ωB97M-V/C-PCM//B3LYP-D4 run on aqueous cleavage of the Si-C bond of Si(OH)3-CH2Cl (a cluster model of a low-k film, as made or after a plasma) by acid hydrolysis with H3O⁺, 3 further explicit waters, etchant at 1 mol/L, an alternative to the lowest path found, associative path (remark: this method missed its lab check; probably too high, as the hydronium must stay beside the bond) finished: largest free energy barrier at 25 °C measured from the reactants or any preceding minimum = 202.3 kJ/mol
PW6B95-D3(BJ)//ωB97X-D3(BJ) run on the gas-phase addition WOCl4 + NH3 → W(NH2)(OH)Cl4 (remark: not checked against measurements) finished: heat of reaction ΔH at 298 K = 30.4 kJ/mol
B2GP-PLYP-D3(BJ)//ωB97X-D3(BJ) run on SiH₂(NH₂)₂ → SiH(NH₂)₂ + H (gas phase) (remark: not checked against measurements) finished: 0 K bond dissociation energy = 3.88 eV
r2SCAN on r2SCAN+rVV10 geometries run on Al₂O₃ (amorphous, bare surface), Hf atom (bonded to 4 Cl, and to 2 O of the surface) of intact adsorbed HfCl4, coverage 0.90 per nm² (remark: one small patch, and a learned potential made the glass; at best metastable, as a reacted form is lower) finished: ground-state partial charge on Hf from Bader analysis = 2.46 e, atoms-in-molecules (AIM) charge on Hf with the core vacancy present and its charge counted = 2.48 e, screening electrons gained by the adsorbate with the core hole (Bader count, which overstates charge transfer) = 0.31